- silicon-doped ZrO2, monoclinic P21/c polymorph, 3.12% cation-site doping, relaxed lattice parameters and positions (zero stress), one Zr31SiO64 SQS, no configurational averaging: r2SCAN+rVV10 (remark: not checked against measurements) mean optical permittivity 4.82
- gas-phase electron-impact dissociative ionization MgI(OH) + e⁻ → I⁺ + Mg(OH) + 2e⁻: CCSD(T)//ωB97X-D3(BJ) (remark: not checked against measurements) thermochemical threshold energy at 0 K 13.68 eV
- perovskite SrTiO3 with 1 Hf for Ti in 4 formula units, (110) film at -2% biaxial strain, space group P1, pseudocubic axes a ≤ b: PBEsol (remark: the same calculation in r2SCAN+rVV10 missed its lab check; for one orientation of the dopants; the cell is polar, so this may be a frozen ferroelectric's response; r2SCAN+rVV10 missed a lab check of how strain shifts anatase's soft mode; omits the quantum motion that keeps real SrTiO3 non-polar) soft-mode frequency along a 51 cm-1, soft-mode frequency along b 145 cm-1, soft-mode frequency along c 64 cm-1, soft-mode share of the ionic permittivity along a 0.11, soft-mode share of the ionic permittivity along b 0.13, soft-mode share of the ionic permittivity along c 0.87
- aqueous half-reaction [CrOF4(OH)]⁻ + 3 H⁺ + 3 e⁻ ⇌ [CrF4(H2O)2]⁻: PBE0-D3(BJ)/SMD//B3LYP-D4 with 12 explicit outer waters (remark: the method's mean absolute error on like measurements is 0.19 V; a relaxation didn't converge; a species often fell apart among outer waters) standard reduction potential vs SHE 2.41 V
- GaAs in No. 216, Be_Ga at the ISF on the (111) plane, in the q = -1 charge state: PBEsol on rescaled r2SCAN geometries (VASP) (remark: not checked against measurements; uncertain by about 0.005 eV from the potential step across the fault) segregation energy (on the site nearest the fault plane, negative if bound, from the side of the polar fault on which the guest's energy is lower) 0.041 eV, segregation energy (on the lowest site near the fault, negative if bound, from the side of the polar fault on which the guest's energy is lower) 0.014 eV
- Rh(CH2CCH2) on Si-terminated MnP-type RhSi(011), axes b < a < c: rev-vdW-DF2 net Bader charge on the adsorbate -1.79 e, work function change on adsorption (one adsorbate per 1.58 nm²) -0.20 eV, highest harmonic wavenumber of the adsorbate 3013 cm-1
- acetic acid adsorbed on bare anatase TiO2(101), non-dissociative adsorption, θ = 0.86 nm⁻²: r2SCAN+rVV10 net Bader charge on the adsorbate 0.04 e, vacuum level shift on adsorption -0.63 eV
- amorphous indium gallium zinc oxide with an atomic ratio of In:Ga:Zn = 1:1:2, O atom (neighbours Ga at 1.89 Å (which has 4 O), Zn at 1.97 Å (3 O), Zn at 2.13 Å (4 O), In at 2.60 Å (6 O); 3.42 Å from the defect) at an O vacancy (charge +1; the missing O was bonded to 1 In, 1 Ga and 2 Zn; nearest metals Zn at 1.9 Å, Zn at 1.9 Å, In at 2.2 Å, Ga at 2.9 Å and Ga at 3.6 Å): HSE06 on r2SCAN geometries (remark: a learned potential made the glass; it may ionize in a larger cell; this form is never the stable one in HSE06) net s spin on the atom (in its PAW sphere) 0.004 electrons, net p spin on the atom (in its PAW sphere) 0.037 electrons
- gas-phase ligand exchange ScCp3 + AlH3 → ScHCp2 + AlH2Cp: collision-limit rate theory on r2SCAN-D4//ωB97X-D3(BJ) (remark: not checked against measurements; no saddle was found, and the real rate may be far lower; the pair may be trapped as a complex) log10 of an upper bound on the rate constant in cm³ molecule⁻¹ s⁻¹ (100 °C, high-pressure limit) -10.3, log10 of an upper bound on the rate constant in cm³ molecule⁻¹ s⁻¹ (200 °C, high-pressure limit) -9.7, log10 of an upper bound on the rate constant in cm³ molecule⁻¹ s⁻¹ (300 °C, high-pressure limit) -9.4, log10 of an upper bound on the rate constant in cm³ molecule⁻¹ s⁻¹ (400 °C, high-pressure limit) -9.3
- atomic Cl adsorbed on hydroxylated monoclinic ZrO2(-111), with 2.3 terminal OH, 2.3 bridging OH and 2.3 H2O per nm², coverage of 0.75 nm⁻²: r2SCAN+rVV10 net Bader charge on the adsorbate -0.47 e, vacuum level shift on adsorption 0.22 eV, magnitude of the adsorbate's Hirshfeld spin moment 0.36 μB
- bare C54-TiSi2(001), reaction Hf(NMe2)4 → Hf(NMe2)3* + NMe2* (Hf(NMe2)4 = tetrakis(dimethylamido)hafnium) at a full inhibitor layer of acetic acid (bound by AcOH → C2H3O2* + H*; 3.2 per nm²), less one molecule per cell,, 1.57 nm² cell: optB88-vdW//r2SCAN+rVV10 (remark: not checked against measurements; other bonds change too; the slab has a lower form) reaction energy (from the separated reactants to the adsorbed products) -0.06 eV
- clean InP(110), reaction Al (adatom) + In (top layer) → Al (top layer) + In (adatom) (an adatom's exchange into the top layer), 1.47 nm² cell: r2SCAN+rVV10 (remark: not checked against measurements) reaction energy -0.93 eV, reaction energy (to the product, at the best site found) -1.03 eV
- InGaZnO4 in No. 10, O-site P, Ga and Zn ordered in rows, charge 0, spin 1/2, on the O site with 2 Ga and 2 Zn at a mean 2.03 Å, about Cs symmetry, nucleus: O with 1 Zn at 1.97 Å and 3 In at 2.15 to 2.17 Å, 3.03 Å from the atom with the most spin: HSE06 (remark: this charge is never the stable one) net p spin on the atom (in its PAW sphere) 0.035 electrons
- gas-phase dissociation BCl2(NEt2)⁻ → BCl2 + NEt2⁻: ωB97M-V//ωB97X-D3(BJ) (remark: not checked against measurements; the ion is at best metastable; a dipole-bound anion wouldn't show in this basis) dissociation energy at 0 K 4.00 eV
- transfer of one nitrogen atom from adsorbed MoN(PF3) to the Mo/N-terminated β-Mo2N(001) surface to leave adsorbed Mo(PF3): optB88-vdW//rev-vdW-DF2 (remark: the same calculation in rev-vdW-DF2 missed its lab check) activation barrier from the adsorbed reactant 0.79 eV
- CuAl2 in I4/mcm, Sb on Cu's site: r²SCAN relaxation volume (192-site supercell) 22.9 Å³, distance from the defect atom to the nearest Cu atom 2.49 Å